{"formula": "adsorbate-free β-Si₃N₄(10-10)", "case": "N atom (in C2H6N; bonded to 2 C, and to Si of the surface) of reacted Hf(NMe2)4 (split into C6H17HfN3 (on N and Si), H (on N) and C2H6N (on Si)), θ = 0.76 nm⁻²", "xc": "HSE06 ΔSCF on r²SCAN+rVV10 geometries", "remark": "its lab check passed, but had no case like this; other products may be lower", "N 1s BE (vs. E_vac of the adsorbate-free surface, one-point calibration to experiment) [eV]": 404.73, "N 1s binding energy shift relative to the substrate peak [eV]": 1.14}